Q: What does rev-vdW-DF2//r²SCAN+rVV10 give for the etch step (*O)SiF3 + HF(g) + NH3(g) → *OH + NH3(g) + SiF4(g) (HF breaking the last Si-O back bond, with NH3 as the proton's relay) on α-cristobalite SiO$_2$(101) at a single-silanol coverage of 4.9 groups/nm² (simulation cell of 1.63 nm²) (remark: r2SCAN+rVV10 missed its lab check on barriers; a barrierless path may exist; a higher saddle may lie on the way; a lower path may exist; a proton is already shared or passed in the adsorbed state; the saddle covers only a later part of the step)?
A: The energy barrier from the adsorbed reactants to the transition state is 0.74 eV and the overall activation energy (maximum energy rise from any state to any later state, desorption included) is 1.81 eV.